First-principles data

[r²SCAN+D3(BJ)] rhombohedral GaAl3P3As [No. 160], +2.4% strain along [0001], no Poisson relaxation: electron effective mass = 0.34 mₑ
[PBEsol] monoclinic K2Na3Ag3Se4 [No. 8]: electron effective mass = 0.25 mₑ